First-principles data

1. orthorhombic CuTa2O6 (Pmmm): r²SCAN rms displacement at 298 K (O, a) 0.074 Å, rms displacement at 298 K (O, b) 0.075 Å, rms displacement at 298 K (O, c) 0.078 Å
2. LaPtGe<sub>2</sub> (Cmcm, #63): r²SCAN phonon-limited resistivity at 300 K 29.0 μΩ cm
3. Ga<sub>4</sub>Sb<sub>3</sub>As (I-42m, #121), calculated at 300 K: r2SCAN+rVV10 lattice thermal conductivity 22 W/(m K), isotopically pure lattice thermal conductivity 22 W/(m K), lattice thermal conductivity in 100 nm grains 8.1 W/(m K), lattice thermal diffusivity 15 mm²/s, isochoric heat capacity 1.46 MJ/(m³ K), heat capacity weighted anharmonic linewidth percent of frequency 0.54; vs experiment: GaAs0.25Sb0.75 (alloy, F-43m): thermal conductivity 0.058 W/(cm K) (ceramic, 300 K, total, hot pressed)
4. BiSF (Pnma): r2SCAN+rVV10 volume 18.7 Å³ per atom
5. MgInF5 (C2/c): r²SCAN strongest Raman line 568 cm-1, strongest Raman line percent of area 36, strongest Raman line efficiency 14 ×10⁻⁹ per cm per sr, total Raman efficiency 38 ×10⁻⁹ per cm per sr, mean electronic permittivity 2.11
6. CsIn<sub>7</sub>S<sub>9</sub> (Pmmn, #59): r2SCAN+rVV10 rms displacement along one axis at 0 K (Cs) 0.055 Å, rms displacement along one axis at 0 K (In) 0.043 Å, rms displacement along one axis at 0 K (S) 0.055 Å
7. BaTb<sub>2</sub>ZnO<sub>5</sub> (Pnma, #62): r²SCAN highest polar longitudinal frequency 601 cm-1
8. salesite copper(II) hydroxide iodate: r2SCAN+rVV10 mean phonon frequency (Cu) 202 cm-1, mean phonon frequency (H) 1642 cm-1, mean phonon frequency (I) 195 cm-1, mean phonon frequency (O) 430 cm-1